zinc-blende GaP in F-43m, No. 216, O interstitial (O_i), in the q = -2 charge state | PBEsol | distance from O to Ga (the 4 nearest Ga) 2.06 Å | stretching force constant between O and Ga (the 4 nearest Ga) 2.8 eV/Å² | distance from O to P (the 6 nearest P) 2.87 Å | stretching force constant between O and P (the 6 nearest P) 2.6 eV/Å²